* BaCaBi (space group P4/nmm): r²SCAN+rVV10 states at the Fermi level 0.33 per eV per atom
* ZnTa$_{2}$O$_{6}$ (space group Imm2): r²SCAN quadrupole coupling size (Ta) 806 MHz, highest NQR line (Ta) 163 MHz
* LaNiAs (space group P-6m2): r²SCAN volume 20.6 Å³/atom
* C$_{14}$H$_{12}$Co$_{3}$N$_{2}$O$_{12}$ (space group P-1): r²SCAN+rVV10 electrons per atom (filled shells, C 2p) 2.3, band centre from the valence band top (filled shells, C 2p) -6.33 eV, electrons per atom (filled shells, O 2p) 4.8, band centre from the valence band top (filled shells, O 2p) -5.04 eV
* La2Ir4AlSi3 (space group P-4m2): r²SCAN absorption of a small sphere in water (400 to 700 nm) 16 μm²/μm³, absorption of a small sphere in water (700 to 1350 nm) 5.9 μm²/μm³
* Ba$_{3}$GaAs$_{3}$ (space group Pnma): r²SCAN+rVV10 band centre from the valence band top (filled shells, As 4s) -9.56 eV, electrons per atom (filled shells, As 4p) 4.5, band centre from the valence band top (filled shells, As 4p) -1.35 eV
* TaFe$_{4}$Ru (space group F-43m): r²SCAN + SOC orbital moments (spins along a, Ta) -0.028 μB, orbital moments (spins along a, Fe) 0.057 μB, orbital moments (spins along a, Ru) 0.065 μB
* KNaPuF$_{6}$ (space group P-31c): r²SCAN site moments (Pu) 3.51 μB
* KCoZrS$_{3}$ (space group Cmcm): r²SCAN nearest neighbours (Co–S) 2.25 Å, nearest neighbours (Zr–S) 2.59 Å, nearest neighbours (K–S) 3.14 Å
* Ba$_{2}$LuInSe$_{5}$ (space group Cmc2$_{1}$): r²SCAN+rVV10 hole mass (along b) 0.56 m_e, hole mass (along c) 2.1 m_e, hole mass (along a) 2.4 m_e
* CrFe$_{4}$Pt (space group F-43m): r²SCAN nearest neighbours (Fe–Fe) 2.39 Å, nearest neighbours (Cr–Fe) 2.80 Å, nearest neighbours (Fe–Pt) 2.80 Å
* Ba$_{4}$Sb$_{3}$ (space group I-43d): r²SCAN+rVV10 bulk modulus 31 GPa
* WCo10B3 (space group Fm-3m): r²SCAN states at the Fermi level per eV per atom of its element (W 5d) 0.30, states at the Fermi level per eV per atom of its element (Co 3d) 0.63, states at the Fermi level per eV per atom of its element (B 2p) 0.088
* Fe$_{2}$NiAl$_{3}$ (space group Pmmm): r²SCAN elastic constant (C44) 138 GPa, elastic constant (C55) 118 GPa, elastic constant (C66) 99.7 GPa
* P$_{4}$N$_{3}$Cl$_{11}$ (space group R3): r²SCAN+rVV10 mean electron mass 4.40 m_e
* Ta4WGeB2 (space group No. 140): r²SCAN mean Bader basin volume (Ta) 14.3 Å³, mean Bader basin volume (W) 15.4 Å³, mean Bader basin volume (Ge) 17.3 Å³, mean Bader basin volume (B) 10.6 Å³